Calculated properties

| compound | symmetry | functional | result |
|---|---|---|---|
| scandium platinum silicide (Sc5Pt9Si7) | #174 | r²SCAN, from the Fermi surface | average unscreened plasma frequency 1.39 eV |
| niobium iron silicide (Nb4FeSi) | #124 | PBE, from the Fermi surface | average unscreened plasma frequency 2.56 eV |
| La3In | P63/mmc | a sum over the Fermi surface (r²SCAN on LDA's structure, without spin-orbit coupling) | average unscreened plasma frequency 3.31 eV; ħω_p (minimum over directions) 2.44 eV; maximum directional plasma frequency ωp,max 3.67 eV; root mean square Fermi velocity 3.02 10⁵ m/s; electron mean free path–resistivity product λρ_0 15.0 10⁻¹⁶ Ω m²; minimum ρλ over the transport axes 12.8 10⁻¹⁶ Ω m² |
| scandium platinum silicide (Sc2Pt3Si2) | #55 | r²SCAN, from the Fermi surface | average unscreened plasma frequency 1.88 eV |